Compound	Space group	expt.	Functional	Result
YTiSbO6	P312	-	DFT (r2SCAN)	calculated density 5.23 g/cm^3; energy relative to the most stable decomposition products 19 meV atom⁻¹; cohesive energy 5.97 eV per atom
Ti3CrTe8	R-3m, no. 166	-	r²SCAN+rVV10	calculated density 6.03 g/cm^3; energy relative to the most stable decomposition products 13 meV atom⁻¹; cohesive energy 3.92 eV per atom; total density of states (TDOS) at E_F 0.29 per eV per atom
Mg2Cd3TeS4	I-4m2	-	r²SCAN+rVV10	calculated density 4.16 g/cm^3; energy relative to the most stable decomposition products 51 meV atom⁻¹; cohesive energy 3.29 eV per atom
Y2AsO	Pmmn, no. 59	-	DFT (r2SCAN)	calculated density 5.32 g/cm^3; energy relative to the most stable decomposition products 44 meV atom⁻¹; cohesive energy 5.96 eV per atom; total density of states (TDOS) at E_F 0.33 per eV per atom
ErNiIn	P-62m	-	r²SCAN+rVV10	calculated density 9.86 g/cm^3; energy relative to the most stable decomposition products 3 meV atom⁻¹; total density of states (TDOS) at E_F 0.83 per eV per atom
V6CN2	P-31m, no. 162	-	DFT (r2SCAN)	calculated density 6.08 g/cm^3; energy relative to the most stable decomposition products 0 meV atom⁻¹; cohesive energy 5.95 eV per atom; total density of states (TDOS) at E_F 0.49 per eV per atom
Zr2ScSb	I-4, no. 82	-	DFT (r2SCAN)	calculated density 6.22 g/cm^3; energy relative to the most stable decomposition products 22 meV atom⁻¹; cohesive energy 5.08 eV per atom; total density of states (TDOS) at E_F 0.85 per eV per atom
ScRbS2	P63/mmc, no. 194	-	DFT (r2SCAN)	calculated density 3.32 g/cm^3; energy relative to the most stable decomposition products -44 meV atom⁻¹; cohesive energy 4.65 eV per atom
Nb24CrLa7O72	P1, no. 1	-	DFT (r2SCAN)	calculated density 5.03 g/cm^3; energy relative to the most stable decomposition products 35 meV atom⁻¹; cohesive energy 6.81 eV per atom
CaLa2S2F4	I4/mmm	-	DFT (r2SCAN)	calculated density 4.90 g/cm^3; energy relative to the most stable decomposition products 5 meV atom⁻¹; cohesive energy 5.86 eV per atom
ZnTeF6	R-3, no. 148	-	r²SCAN+rVV10	calculated density 4.69 g/cm^3; energy relative to the most stable decomposition products 106 meV atom⁻¹; cohesive energy 3.48 eV per atom
PbTe2	I4/mcm, no. 140	-	r²SCAN+rVV10	calculated density 7.75 g/cm^3; energy relative to the most stable decomposition products 50 meV atom⁻¹; cohesive energy 2.98 eV per atom; total density of states (TDOS) at E_F 0.05 per eV per atom
NaCl-type SrO	-	density = 5.1 g/cm³ (cubic, 298 K), cohesive energy = 247 kcal/mol (298 K)	r²SCAN+rVV10	calculated density 5.06 g/cm^3; cohesive energy 5.42 eV per atom
ordered Mg0.5Zn0.5TiO3	R3, no. 146	-	r²SCAN+rVV10	calculated density 4.59 g/cm^3; energy relative to the most stable decomposition products -2 meV atom⁻¹; cohesive energy 6.05 eV per atom
Sr23Ca8AgO32	P4/mmm	-	r²SCAN0	calculated density 4.78 g/cm^3; energy relative to the most stable decomposition products 52 meV atom⁻¹
CsHf2As3O12	R-3c, no. 167	-	DFT (r2SCAN)	calculated density 5.15 g/cm^3; energy relative to the most stable decomposition products -43 meV atom⁻¹; cohesive energy 5.43 eV per atom
gamma-TeO2	P212121, no. 19	TeO2 (P41212): cohesive energy = 3.57 eV per atom (heats of formation); TeO2 (α (paratellurite), P41212): density = 6 g/cm³ (single crystal)	DFT (r2SCAN)	calculated density 5.60 g/cm^3; energy relative to the most stable decomposition products -64 meV atom⁻¹; cohesive energy 3.71 eV per atom
PbGe2I6	R-3m, no. 166	-	r²SCAN+rVV10	calculated density 5.47 g/cm^3; energy relative to the most stable decomposition products 12 meV atom⁻¹; cohesive energy 2.65 eV per atom
Ga2Mg6Sr	C2/m, no. 12	-	DFT (r2SCAN)	calculated density 2.82 g/cm^3; energy relative to the most stable decomposition products 71 meV atom⁻¹; cohesive energy 2.12 eV per atom; total density of states (TDOS) at E_F 0.44 per eV per atom
Ni21W2B6	Fm-3m, no. 225	-	DFT (r2SCAN)	calculated density 9.86 g/cm^3; energy relative to the most stable decomposition products -3 meV atom⁻¹; cohesive energy 5.42 eV per atom; total density of states (TDOS) at E_F 0.53 per eV per atom
ordered Mg0.75Zn0.25Se	P-43m, no. 215	-	DFT (r2SCAN)	calculated density 3.71 g/cm^3; energy relative to the most stable decomposition products 16 meV atom⁻¹; cohesive energy 3.39 eV per atom
monoclinic fergusonite-type NbHoO4	-	-	r²SCAN+rVV10	calculated density 7.43 g/cm^3; energy relative to the most stable decomposition products -122 meV atom⁻¹
CaAu4Zn2	I4/mmm	-	DFT (r2SCAN)	calculated density 12.46 g/cm^3; energy relative to the most stable decomposition products -4 meV atom⁻¹; cohesive energy 3.17 eV per atom; total density of states (TDOS) at E_F 0.29 per eV per atom
GaNi2Gd	Pna21, no. 33	-	DFT (r2SCAN)	calculated density 8.95 g/cm^3; energy relative to the most stable decomposition products 12 meV atom⁻¹; cohesive energy 4.55 eV per atom; total density of states (TDOS) at E_F 0.63 per eV per atom